DFT results

[optB86b-vdW] MgSc2CSb (space group P4/mmm): volume = 17.9 A^3/atom
[LDA] Co-Pd-Ag-In compound CoPdAgIn (space group Pmmm) (remark: doubtful: it relaxed to a cell whose proportions differ from the given one's by over 8%): volume = 14.8 A^3/atom
[SevenNet-0+D3(BJ) (machine-learned potential)] Be3MgS3Se (space group P3m1): volume = 16.5 A^3/atom
[LDA] AsHgI3Zn2 (space group Pm): volume = 32.2 A^3/atom
[r²SCAN+D3(BJ)] I8BrCl3 (space group P1): volume = 40.5 A^3/atom
[r²SCAN] B2GaN2P (space group I-4m2), under 9 GPa pressure: volume = 9.3 A^3/atom
[WC] Au2PdIn (space group I-4m2): volume = 17.3 A^3/atom
[PET-OMat-S+D3(BJ) (machine-learned potential)] AsGa3In2P4 (space group R3m): volume = 22.8 A^3/atom
[r²SCAN] CN3Ta2W2 (space group P3m1): volume = 10.6 A^3/atom
[MACE-MPA-0 (machine-learned potential)] AsGa3InP3 (space group R3m): volume = 23.0 A^3/atom
[r²SCAN] rubidium copper iodide (Rb3CuI2) (space group Immm): volume = 48.8 A^3/atom
[BEEF-vdW] C4SiTiV2 (space group P3m1): volume = 11.7 A^3/atom